First-principles data

VNi₈Ga [P4/m] by r2SCAN+rVV10 => computed band gap 0.0 eV
BaGe2 [Pnma] by r2SCAN => computed band gap 0.8 eV [measured: band gap = 1.0 eV (orthorhombic)]
Ca₃Au₂In [P4/mmm] by r2SCAN => computed band gap 0.0 eV
Fe₂Ge [Pbcm] by r2SCAN => computed band gap 0.0 eV
Cs3Rb3Br4Cl2 [C2/m] by PBE => computed band gap 4.3 eV
Hg3Re2O8 [P-1] by HSE06 => computed band gap 2.9 eV
AgNiF₄ [P2₁/c] by r2SCAN+rVV10 => computed band gap 0.0 eV
double perovskite Cs₂AgAsCl₆ by HSE06 => computed band gap 2.1 eV
Sc₃Ni₂Si [Cmcm] by r2SCAN => computed band gap 0.0 eV
ErAgP₂Se₆ [P3̄1c] by r2SCAN+rVV10 (remark: 4f levels left out) => computed band gap 1.9 eV
Cs₃SbF₆ [R3] by r2SCAN => computed band gap 5.0 eV
Ti₃MoC₂Se₂ [P3m1] by PBE => computed band gap 0.0 eV